Calculated properties

tetragonal ordered Ge0.25Sn0.75O in #99, on the lattice of CdSn3O4
functional: vdW-DF-cx
m_h* (harmonic average over directions): 1.574 m_e